IrCoGa2 in P4/mmm / MACE-MPA-0 (machine-learned potential) / second-order elastic constant C44: 81.31 GPa / Poisson's ratio (Hill): 0.357 / polycrystalline P-wave velocity: 4.868 km/s / aggregate shear-wave velocity V_S: 2.298 km/s / Debye temperature derived from elastic moduli: 326.4 K